First-principles data

With LAK on r2SCAN geometries, we obtain for an O atom (bonded to 1 In, 1 Ga and 1 Zn; 2.77 Å from the defect) at an O vacancy holding one H (charge -1; as H on metal; the missing O was bonded to 2 Ga and 1 Zn; nearest metals Ga at 1.9 Å, Zn at 2.1 Å, Ga at 2.7 Å, Ga at 3.1 Å and Zn at 3.4 Å) in amorphous InGaZnO4 (remark: such values missed their lab check; a learned potential made the glass; it may ionize in a larger cell; metals trap two of the electrons, and in HSE06 such forms are almost never as stable as charge +1) a quadrupole coupling C_Q of ¹⁷O of 3.91 MHz.